PET-OMat-S (machine-learned potential) predicts that NiCuSe₂S₂ [P2/m] has a formation energy of -0.15 eV per atom.